Computed values

clean cobalt (0001) surface, reaction HfI4 → HfI3* + I*, 0.84 nm² supercell; optB88-vdW//r²SCAN+rVV10 (remark: not checked against measurements); reaction energy before product desorption, relative to the separated reactants, with the surface annealed -3.75 eV
cleavage of hydrogen from surface-bound SiH2, with SiH and H both staying adsorbed, on Mo3Si(110) terminated by silicon; optB88-vdW//rev-vdW-DF2 (remark: not checked against measurements); ΔE_rxn (species adsorbed separately) 0.29 eV
decomposition of surface-bound CH3C(CH)C(CH2)CH3 to CH3C(C)C(CH2)CH3* and H* on Ru/Si-terminated CsCl-type RuSi (110); rev-vdW-DF2 (remark: not checked against measurements); ΔE_rxn (species adsorbed separately) 0.23 eV
bare W(110), reaction [C5H7O2]* + Zr(NMe2)4 → NMe2* + [C5H7O2]Zr(NMe2)3* (Zr(NMe2)4 = tetrakis(dimethylamido)zirconium) at a full inhibitor layer of acetylacetone (enol) (bound by Hacac → C5H7O2* + ½ H2; 2.7 per nm²), 1.48 nm² cell; optB88-vdW//r²SCAN+rVV10 (remark: not checked against measurements); reaction energy before product desorption, relative to the separated reactants 0.45 eV
a-HfO2 with an OH site density of 6.7 sites/nm², reaction O-H* + HfCl4 → O-HfCl3* + HCl at a full inhibitor layer of (dimethylamino)trimethylsilane (bound by SiMe3(NMe2) + H* → SiC3H9* + C2H7N; 2.5 per nm²), less one molecule per cell,, 1.19 nm² supercell; ωB97M-V//r²SCAN+rVV10 (remark: not checked against measurements; one patch of a glass that a learned potential made; other bonds change too); reaction energy from the separated reactants to the separated products -0.82 eV
reaction Mo(NH3)* → Mo* + NH3* on Mo/N-terminated β-Mo2N(001); r²SCAN+rVV10//rev-vdW-DF2 (remark: this method puts whole depositions too far uphill; the program warned about an electronic state); ΔE_rxn (species adsorbed separately) 0.21 eV
elementary step SiH3Cl* → SiH2Cl* + H* on the Si-terminated (011) surface of MnP-type RhSi (axes b < a < c); r²SCAN+rVV10//rev-vdW-DF2 (remark: not checked against measurements); ΔE_rxn (species adsorbed separately) -1.20 eV
the reaction TaCl5* → TaCl4* + Cl* on N-terminated ε-TaN(10-11); RPBE//rev-vdW-DF2 (remark: this method puts whole depositions too far uphill); ΔE_rxn (species adsorbed separately) -1.73 eV
dissociation of SiH2N(C(CH3)(NCH(CH3)2))(CH(CH3)2)* into SiHN(C(CH3)(NCH(CH3)2))(CH(CH3)2)* and H* on the Cu(111) surface; r²SCAN+rVV10//rev-vdW-DF2 (remark: not checked against measurements); ΔE_rxn (species adsorbed separately) 0.03 eV
loss of one H atom from adsorbed CH2CHCH to the surface, forming CHCHCH* and H*, on Si-terminated MoSi2(112) in the tetragonal phase; rev-vdW-DF2 (remark: not checked against measurements); ΔE_rxn (species adsorbed separately) 0.35 eV
a-Al2O3 with an OH site density of 7.2 sites/nm², reaction O-H* + MoO2Cl2 → O-MoO2Cl* + HCl at a full inhibitor layer of butylamine (bound by BuNH2 + OH* → C4H10N* + H2O; 3.6 per nm²), 1.11 nm² supercell; optB88-vdW//r²SCAN+rVV10 (remark: not checked against measurements; one patch of a glass that a learned potential made; the separated products may be too high; the slab has a lower form); reaction energy from the separated reactants to the separated products -0.30 eV
reaction Ru(Me-amd)2(CO)2* + O* → Ru(Me-amd)2(CO)* + CO2* on Ru(10-15), Me-amd: N,N'-dimethylacetamidinate; optB88-vdW//rev-vdW-DF2 (remark: this method puts whole depositions too far uphill); ΔE_rxn (species adsorbed separately) -0.11 eV
amorphous Si3N4, surface groups: 4.3 NH2/nm² + 4.3 NH/nm², reaction [C2H3O2]* + HfCp(OMe)3 → OMe* + [C2H3O2]Hf(C5H5)(OMe)2 (HfCp(OMe)3 = (cyclopentadienyl)trimethoxohafnium) at a full inhibitor layer of acetic acid (bound by AcOH + NH2* → C2H3O2* + NH3; 4.3 per nm²), 1.16 nm² supercell; HSE06-D3(BJ)//r²SCAN+rVV10 (remark: not checked against measurements; its edge-sharing tetrahedra may be unusually reactive; one patch of a glass that a learned potential made; the slab has a lower form); reaction energy from the separated reactants to the separated products -0.28 eV
loss of a C atom from CH2C* to the Al/Rh-terminated RhAl(110) surface, leaving CH2* + C*; rev-vdW-DF2 (remark: not checked against measurements); ΔE_rxn (species adsorbed separately) 1.48 eV
amorphous organosilicate dielectric (SiCOH) containing one -CH3 group per silicon atom (simulated as Si22C22O33H66), reaction Si-O + NH3 → Si-NH2 + H-O of one molecule with one Si-O bond, mean from a sample of 3 typical bonds; r²SCAN+rVV10 (remark: this method missed its lab check on reaction energies; the glass is a bond-switching model); ΔE_rxn (vs. free molecule + empty glass, negative = favourable) 0.48 eV
hydrogenated amorphous silicon carbonitride (a-SiCN:H, 39 at.% H, Si36N22C28H54 cell), reaction Si-CH3 + CH3OH → Si-OCH3 + CH4 of one molecule with one Si-CH3 bond, scission of one 1.87 Å bond chosen for its low-lying transition state, with 2 N and 2 C around the attacked silicon and 3 H and 1 Si around the leaving carbon, whose other bonds lie 109°, 110° and 114° from it; rev-vdW-DF2 on r²SCAN+rVV10 geometries (remark: the same calculation in r2SCAN+rVV10 missed its lab check on reaction energies; the glass is a bond-switching model); overall reaction energy from the separated molecule and glass to the reacted glass and gaseous by-product (negative if exothermic) -1.46 eV
methyl-terminated amorphous SiO2 with residual OH (2.8 Si-CH3 and 1.4 OH per nm²), a model of SiOCH, reaction O-H* + SiH3(NiPr2) → O-SiH2(NiPr2)* + H2 (SiH3(NiPr2) = (diisopropylamino)silane), 1.45 nm² supercell; r²SCAN+rVV10 (remark: not checked against measurements; one patch of a glass that a learned potential made; the slab may have a lower form); reaction energy before product desorption, relative to the separated reactants -1.65 eV; reaction energy from the separated reactants to the separated products -1.61 eV; by-product desorption energy 0.03 eV
clean molybdenum (110) surface, reaction MoO2Cl2 → MoO2Cl* + Cl* at a full inhibitor layer of diethyl sulfide (bound by Et2S → C2H5S* + C2H5*; 2.6 per nm²), less one molecule per cell,, 1.54 nm² supercell; rev-vdW-DF2//r²SCAN+rVV10 (remark: not checked against measurements; the reference layer relaxed to a lower form); reaction energy before product desorption, relative to the separated reactants -4.52 eV
otherwise clean Si(001)-2×1, with its top layer of Ge, reaction GeH3* → GeH2* + H* (decomposition of an adsorbed fragment; the group's H moves to a surface Ge atom that is three or more bonds from its site, and its Ge atom bonds to a surface Ge atom that is two bonds from its site) at the two atoms of one dimer (Ge-GeH3 and Ge-H), 2.36 nm² cell; RPBE//r²SCAN+rVV10 (remark: not checked against measurements; a state with two lone dangling bonds may have a lower, spin-polarized form); reaction energy 0.38 eV
elementary step CH3CH2CH2CH3* → CH3CH2CH2CH2* + H* at the N/Ti-terminated (100) surface of TiN; rev-vdW-DF2 (remark: not checked against measurements); ΔE_rxn (species adsorbed separately) 1.08 eV
a-Ta2O5 with an OH site density of 4.7 sites/nm², reaction O-H* + Ru(EtCp)2 → O-Ru(EtCp)* + EtCpH (Ru(EtCp)2 = bis(ethylcyclopentadienyl)ruthenium) at a full inhibitor layer of trimethoxy(propyl)silane (bound by Si(nPr)(OMe)3 + H* → SiC5H13O2* + CH4O; 1.6 per nm²), 1.27 nm² supercell; r²SCAN+rVV10 (remark: not checked against measurements; one patch of a glass that a learned potential made; the separated products may be too high; the slab has a lower form); reaction energy from the separated reactants to the separated products 1.63 eV
CH3CCH* -> CH3CC* + H* on δ-Ni2Si(100) with Ni termination, in the b < a < c setting; rev-vdW-DF2 (remark: not checked against measurements); ΔE_rxn (species adsorbed separately) 0.43 eV
hydroxylated ZrO2(-111) in the monoclinic phase, with 4.5 bridging OH/nm², reaction HfI4 → HfI3* + I*, 1.33 nm² supercell; ωB97M-V//r²SCAN+rVV10 (remark: not checked against measurements); reaction energy before product desorption, relative to the separated reactants -3.70 eV
the reaction Ir(MeCp)(cod)* → Ir(cod)* + (MeCp)* on Ir(111), cod: 1,5-cyclooctadiene; rev-vdW-DF2 (remark: this method puts whole depositions too far uphill); ΔE_rxn (species adsorbed separately) -2.84 eV
CH3NH* → CH3* + NH* on Si-terminated CoSi2(111); rev-vdW-DF2 (remark: not checked against measurements); ΔE_rxn (species adsorbed separately) 0.42 eV
SiI2N(C(CH3)(NCH3))(CH3)* → Me-amd* + SiI2* on Si-terminated IrSi(011) (b < a < c), Me-amd: N,N'-dimethylacetamidinate; rev-vdW-DF2 (remark: not checked against measurements); ΔE_rxn (species adsorbed separately) -0.40 eV
elementary step Al(C2H5)Cl* → Al(C2H5)* + Cl* at the Al/Co-terminated (110) surface of CoAl; optB88-vdW//rev-vdW-DF2 (remark: this method puts whole depositions too far uphill); ΔE_rxn (species adsorbed separately) -0.18 eV
bare C54-TiSi2(001), reaction HfCl4 → HfCl3* + Cl* at a full inhibitor layer of pyridine (bound by pyridine → C5H4N* + H*; 3.8 per nm²), less one molecule per cell,, 1.57 nm² cell; r²SCAN+rVV10 (remark: not checked against measurements; the slab has a lower form); reaction energy before product desorption, relative to the separated reactants -0.43 eV
the reaction NbF5* + Si* → NbF4* + SiF* on Si-terminated NbSi2(10-12); optB88-vdW//rev-vdW-DF2 (remark: this method puts whole depositions too far uphill); ΔE_rxn (species adsorbed separately) -0.90 eV
surface reaction CH3OH_ads → CH3_ads + OH_ads over Rh(111); r²SCAN+rVV10//rev-vdW-DF2 (remark: not checked against measurements; the slab's lower magnetic state isn't used); ΔE_rxn (species adsorbed separately) -0.43 eV
Si(001)-(2×1):H surface, apart from the reacting sites, reaction SiCl2(g) → SiCl2* (addition to dangling bonds; the Si atom bridges the two sites) at the two atoms of one dimer (bare Si and bare Si), 2.36 nm² surface cell; HSE06-D3(BJ)//r²SCAN+rVV10 with a ωB97M-V cluster correction (remark: not checked against measurements); overall reaction energy, from the separated reactants to the product -2.49 eV
the reaction IrF* + H* → Ir* + HF* on Al/Ir-terminated IrAl(110); r²SCAN+rVV10//rev-vdW-DF2 (remark: this method puts whole depositions too far uphill); ΔE_rxn (species adsorbed separately) 1.37 eV